With r2SCAN+rVV10, we obtain for Cr$_2$Ga$_2$Se$_5$ (space group P$\bar{3}$m1, trigonal) an atomic volume of 22 Å³ per atom.

Calculations on Ca3Ag2Al (space group P4/mmm) with PET-OMat-S (machine-learned potential) yield an atomic volume of 26 Å³ per atom.

With r2SCAN+D3(BJ), we obtain for InSb$_2$Se$_4$ (space group Cm, monoclinic) (R3m ordered phase) an atomic volume of 26 Å³ per atom.

Calculations on Na$_3$FeO$_4$ (space group I4/mmm, tetragonal) with HSE06 hybrid DFT (remark: not the ground state) yield an atomic volume of 13 Å³ per atom.

Calculations on RhAu$_8$ (space group I4/mmm, tetragonal) with DFT (PBEsol) yield an atomic volume of 17 Å³ per atom.

Calculations on Mg2SbN3 (space group C2/c) with SOGGA yield an atomic volume of 13 Å³ per atom.

With MACE-MPA-0 (machine-learned potential), we obtain for Fe$_3$Zn (space group I4/mmm, tetragonal) (remark: doubtful: it relaxed to a cell whose proportions differ from the given one's by over 8%) an atomic volume of 12 Å³ per atom.

With r2SCAN meta-GGA, we obtain for CdZn7Te8 (space group P3m1) an atomic volume of 29 Å³ per atom.